Simulation summary

Task: estimate the GLLB-SC result for defect chalcopyrite Al₂CdTe₄ (space group I4̄) (-1% uniaxial deformation along [100]).
Answer: calculated band gap 2.73 eV

Task: estimate the HSE06@PBE result for ZnO (space group F-43m) (+1% biaxial strain in the (111) plane).
Answer: calculated band gap 2.29 eV
Measurements on unstrained ZnO (zinc blende, F-43m) find a band gap of 3.27 eV.

Q: What does hybrid DFT (HSE06) give for SrFCl (space group F4̄3m)?
A: The calculated band gap is 7.81 eV.

Task: estimate the MS2 result for Sn₂Ge₃Si₃ (space group P3m1).
Answer: calculated band gap 0.00 eV

Q: What does DFT-LDA give for Pb₅Si₃C₄ (space group Pm)?
A: The calculated band gap is 0.00 eV.

Q: What does r2SCAN+SOC give for Ti6GaPb (space group P-6m2)?
A: The calculated band gap is 0.00 eV.

Q: What does r2SCAN+D3(BJ) give for 2H-tin disulfide (space group P3̄m1)?
A: The calculated band gap is 1.53 eV.
Experimentally, it has a band gap of 2.3 eV (hexagonal).

Task: estimate the PBE+D3(BJ) result for Sn₃TiSe₈ (space group P2/m) ((100) biaxial strain, ε_∥ = +2.25%, ε_⊥ = 0).
Answer: calculated band gap 0.00 eV

Task: estimate the mBJ result for super-tetragonal bismuth ferrite.
Answer: calculated band gap 2.39 eV

Q: What does HSE06@PBE give for lead metaniobate (PbNb₂O₆) (space group R3) (+1% equibiaxial strain in (0001))?
A: The calculated band gap is 4.49 eV.

Task: estimate the DFT (PBE) result for Zr₃HfO₈ (space group P4̄m2) (-1% uniaxial deformation along [001]).
Answer: calculated band gap 4.04 eV

Task: estimate the SCAN result for an atomically thin sheet of germanium telluride (GeTe) (-3% in-plane biaxial strain) (remark: doubtful: the gap is so narrow that the bands may be crossed or inverted).
Answer: calculated band gap 0.02 eV

Q: What does HSEsol give for TiSnPb₂O₆ (space group P4mm) (-2% equibiaxial strain in (001))?
A: The calculated band gap is 3.29 eV.

Task: estimate the DFT (PBE) result for Ti₂HfSiO₈ (space group C2/m) (-2% equibiaxial strain in (001)).
Answer: calculated band gap 1.86 eV

Q: What does LDA (VWN) give for FeNi (space group Pm-3m)?
A: The calculated band gap is 0.00 eV.

Q: What does r2SCAN0 give for HfSrSb₂Te₂ (space group P4mm)?
A: The calculated band gap is 0.00 eV.